Calculated properties

[r2SCAN+rVV10] Zr(NEt2)4 adsorbed on bare Cu(111), coverage 0.67 per nm², intact: deformation energy of the surface = 0.01 eV, deformation energy of the adsorbate = 0.36 eV, interaction energy of the deformed adsorbate and surface = -2.09 eV, nonlocal dispersion term of the adsorption energy = -1.26 eV
[r2SCAN+rVV10] SiMe3(NMe2) adsorbed on fluorinated α-Al2O3(0001), with 15.3 bridging F per nm², coverage 0.73 per nm², intact: deformation energy of the surface = 0.01 eV, deformation energy of the adsorbate = 0.02 eV, interaction energy of the deformed adsorbate and surface = -0.52 eV, nonlocal dispersion term of the adsorption energy = -0.38 eV
[r2SCAN+rVV10] SiCl2 on unpassivated TiN(100), coverage 0.86 per nm², intact: deformation energy of the surface = 0.49 eV, deformation energy of the adsorbate = 0.15 eV, interaction energy of the deformed adsorbate and surface = -3.27 eV, nonlocal dispersion term of the adsorption energy = -0.39 eV, zero-point energy change on adsorption = 0.05 eV, highest harmonic wavenumber of the adsorbate = 663 cm-1
[r2SCAN+rVV10] AlH3(NMe3) adsorbed on Ru(0001), with a full layer of H in fcc hollows, coverage 0.99 per nm², intact: deformation energy of the surface = 1.55 eV, deformation energy of the adsorbate = 0.90 eV, interaction energy of the deformed adsorbate and surface = -3.89 eV, nonlocal dispersion term of the adsorption energy = -0.53 eV